1. Gd₃Nb₀.₂Sb₀.₈O₇ in Cmcm, substitutionally disordered alloy: r²SCAN site-averaged size of the atomic-sphere spin moment on gadolinium 6.85 Bohr magnetons
2. Ca₀.₂₅Y₀.₇₅Mn₂Ge₂ in I4/mmm, substitutionally disordered alloy: r²SCAN site-averaged size of the atomic-sphere spin moment on manganese 3.55 Bohr magnetons
3. B₀.₉₆₇Cr₀.₀₃₃As in F4̄3m, substitutionally disordered alloy: r²SCAN site-averaged size of the atomic-sphere spin moment on chromium 2.59 Bohr magnetons
4. In₂V₀.₇₅Ti₀.₂₅O₅ in Pna2₁, substitutionally disordered alloy: r2SCAN+U site-averaged size of the atomic-sphere spin moment on vanadium 0.75 Bohr magnetons
5. B0.967Ru0.033As in F-43m, random alloy: r²SCAN site-averaged size of the atomic-sphere spin moment on ruthenium 0.30 Bohr magnetons
6. YV₀.₂₅Al₀.₇₅O₃ in Pnma, substitutionally disordered alloy: r2SCAN+U site-averaged size of the atomic-sphere spin moment on vanadium 1.48 Bohr magnetons
7. Mo0.625Cr0.375Te2 in P63/mmc, random alloy: r2SCAN+rVV10 site-averaged size of the atomic-sphere spin moment on molybdenum 0.22 Bohr magnetons, site-averaged size of the atomic-sphere spin moment on chromium 2.61 Bohr magnetons
8. Ni0.5Mg1.5GeO4 in Fd-3m, random alloy: r2SCAN+U site-averaged size of the atomic-sphere spin moment on nickel 1.69 Bohr magnetons
9. SrHf0.75Ru0.25O3 in I4/mcm, random alloy: r²SCAN (remark: The cell didn't keep the structure that is given, since the atoms of one kind of site moved 0.27 Å together, so its values are those of a distorted form) site-averaged size of the atomic-sphere spin moment on ruthenium 1.13 Bohr magnetons
10. VGaO₃ in C2/c, substitutionally disordered alloy: r2SCAN+U site-averaged size of the atomic-sphere spin moment on vanadium 1.49 Bohr magnetons
11. Ni₁.₁₆₇Zn₁.₈₃₃V₂O₈ in Cmce, substitutionally disordered alloy: r2SCAN+U site-averaged size of the atomic-sphere spin moment on nickel 1.68 Bohr magnetons
12. Sr₀.₉₆₉Cr₀.₀₃₁O in Fm3̄m, substitutionally disordered alloy: r²SCAN site-averaged size of the atomic-sphere spin moment on chromium 3.18 Bohr magnetons
13. MnAl₀.₇₅Ga₀.₂₅ in P4/mmm, substitutionally disordered alloy: r²SCAN site-averaged size of the atomic-sphere spin moment on manganese 3.24 Bohr magnetons
14. Ni₀.₃₇₅Mg₀.₆₂₅MoO₄ in P2/c, substitutionally disordered alloy: r2SCAN+U site-averaged size of the atomic-sphere spin moment on nickel 1.69 Bohr magnetons
15. Hf₀.₈₅₇Mo₀.₁₄₃S₂ in P3̄m1, substitutionally disordered alloy: r2SCAN+rVV10 site-averaged size of the atomic-sphere spin moment on molybdenum 0.82 Bohr magnetons
16. Zr₀.₇₅Ru₀.₂₅O₂ in P2₁/c, substitutionally disordered alloy: r²SCAN site-averaged size of the atomic-sphere spin moment on ruthenium 1.09 Bohr magnetons